Simulation summary

According to r2SCAN+rVV10, GaN, layered hexagonal, buckling suppressed by constraint, cation-site dopants Mg (16.7%) and Ti (16.7%) (on a wurtzite-phase (0001) template at +2% epitaxial strain, single quasirandom Ga₃₂Mg₈Ti₈N₄₈ supercell) has an average Bader charge of Ga of 1.70 e, an average Bader charge of Mg of 1.71 e, an average Bader charge of Ti of 2.05 e and an average Bader charge of N of -1.76 e.